Compound	Space group	System	Theory	Remark	Result	experimental value
Ag₇Cr₈Hf₈PbS₃₂(110) slab	Fmm2	-	r²SCAN	-	surface energy per unit area 0.57 J m-2	-
Sc₅Se₇	C2/m	-	r2SCAN+rVV10	-	compression modulus 78 GPa	-
Ga2SbAs	I-42d	-	DD-r2SCANH with spin-orbit coupling	-	computed energy gap 0.88 eV	GaAs0.5Sb0.5 (alloy, F-43m): band gap = 0.81 eV
In₇PrSe₂₀	Cm	-	r2SCAN+rVV10	-	crystallographic density D_x 5.39 g/cm^3	-
Cu₃NdS₃(112̄1) slab	P3̄1m	-	r²SCAN	4f levels left out	VBM depth below vacuum 4.11 eV	-
Ni4GeB	P21/m	(210) surface	the study of adsorption in HSE06+D4 (starting from r2SCAN's structures)	-	adsorption energy ΔE_Cl calculated with HSE06+D4 -1.626 eV	-
cesium tungstate	C2/m	-	r2SCAN+rVV10	-	volume 22.4 A^3/atom	-
Br₄₀Hg₇MgTl₂₄(110) slab	I4̄m2	-	r²SCAN	-	surface energy per unit area 0.13 J m-2	-
diniobium nitride	Pnma	-	r²SCAN	-	volume 13.5 A^3/atom	-
Li3Ti2V3O10	P-1	-	r2SCAN+U	-	formation enthalpy -2.72 eV atom⁻¹	-
Y4Sb3Se	Cmmm	-	GGA-PBEsol	100% if the elements aren't told apart	surface area fraction of the dominant form on the equilibrium crystal shape 68 %	-
Gd3YO6	R-3	-	r²SCAN	-	lowest zone-center optical phonon frequency 77 cm⁻¹	-